Simulation summary

gaseous MoH(CO), name: carbonylhydridomolybdenum by binary-encounter-Bethe (BEB) theory on Hartree-Fock orbitals with an ωB97M-V threshold (remark: not checked against measurements; Hartree-Fock's electronic state may differ from DFT's) -> Maxwellian electron-impact ionization rate coefficient at T_e = 2 eV 6e-16 m³/s, Maxwellian electron-impact ionization rate coefficient at T_e = 3 eV 3.6e-15 m³/s, Maxwellian electron-impact ionization rate coefficient at T_e = 5 eV 1.8e-14 m³/s, Maxwellian electron-impact ionization rate coefficient at T_e = 10 eV 7.3e-14 m³/s
the reaction NH* → H* + N* on Co/Si-terminated CoSi(100) by rev-vdW-DF2 (remark: this method missed its lab check) -> forward activation barrier from the adsorbed reactant 1.41 eV
Si(100)-(2×1), with one OH and one H on each dimer, and every OH on the same side of the row, Cl atom (bonded to Zr; one of 4 alike) of intact adsorbed ZrCl4, coverage 0.85 per nm² by PBEsol ΔSCF on r2SCAN+rVV10 geometries (remark: its lab check passed, but had no case like this) -> Cl 2p3/2 binding energy (referenced to the vacuum level of the adsorbate-free surface, calibrated to one measured line) 202.74 eV
single Ta atom on Se-deficient freestanding monolayer 1T-PtSe2, with a closest pair of Se atoms removed from the top and bottom surfaces by RPBE on r2SCAN+rVV10 geometries (remark: the same calculation in r2SCAN+rVV10 missed its lab check; may not be converged; a lower state that displaces an atom of the sheet isn't counted) -> E_ads at the most favorable site, referenced to the isolated atom, positive for binding 7.16 eV
OH-terminated amorphous HfO2 (6.7 OH nm⁻²), reaction MoO2Cl2 → MoO2Cl* + Cl* at a full inhibitor layer of acetylacetone (enol) (bound by Hacac + OH* → C5H7O2* + H2O; 3.3 per nm²), less one molecule per cell,, 1.19 nm² supercell, gas pressure 10 Pa by transition-state theory on rev-vdW-DF2//r2SCAN+rVV10 (remark: not checked against measurements; from a constrained structure, not a true saddle; one patch of a glass that a learned potential made; the product can fall back, so it assumes a further step that takes 1 s; the top may be a constrained point on the way into the layer; with estimated vibrations) -> log10(r_net / s⁻¹) per site at 250 °C, competing reactions neglected -5.9, log10(r_net / s⁻¹) per site at 400 °C, competing reactions neglected -7.6, log10(r_net / s⁻¹) per site at 550 °C, competing reactions neglected -8.7
OH-terminated amorphous Al2O3 (7.2 OH nm⁻²), MoO2Cl2 adsorbed on a full inhibitor layer of butanoic acid (bound by nPrCOOH + OH* → C4H7O2* + H2O; 4.5 per nm²), lateral cell area: 1.11 nm² by transition-state theory on HSE06-D3(BJ)//r2SCAN+rVV10 (remark: not checked against measurements; one patch of a glass that a learned potential made; the slab has a lower form; with estimated vibrations) -> log10 of the molecular desorption rate constant in s⁻¹ at 250 °C 12.6
amorphous Si3N4 film surface with NH2 and NH site densities of 4.3 and 4.3 nm⁻², respectively, reaction [C2H4S2]H* + MoO2Cl2 → [C2H4S2]MoO2Cl* + HCl at a full inhibitor layer of 1,2-ethanedithiol (bound by ethanedithiol + NH2* → C2H5S2* + NH3; 3.4 per nm²), lateral cell area: 1.16 nm² by optB88-vdW//r2SCAN+rVV10 (remark: not checked against measurements; its edge-sharing tetrahedra may be unusually reactive; one patch of a glass that a learned potential made; the reference layer relaxed to a lower form; the slab has a lower form) -> transition-state energy relative to the separated reactants 0.16 eV, ΔE‡ (from the adsorbed state) 0.86 eV, E(adsorbed products) − E(separated reactants) -0.45 eV, ΔE, separated reactants → separated products -0.08 eV
monoclinic ZrO2 [P21/c], arsenic replacing zirconium (As_Zr), charge -2, spin 1/2, about C1 symmetry, nucleus: O with 3 Zr at 2.05 to 2.16 Å, 2.42 Å from the atom with the most spin by PBEsol on HSE06 geometries (remark: this charge is never the stable one) -> ¹⁷O Fermi contact term -21.7 MHz, b(¹⁷O) in A∥ = a + 2b -4.28 MHz, site spin magnetisation (Voronoi-cell integration) 0.042 electrons